Simulation summary

| Crystal | Symmetry | Method | Theoretical band gap E_g [eV] |
|---|---|---|---|
| Au₂O(CO₃) | P1̄, #2 | HSE06 hybrid DFT | 1.20 |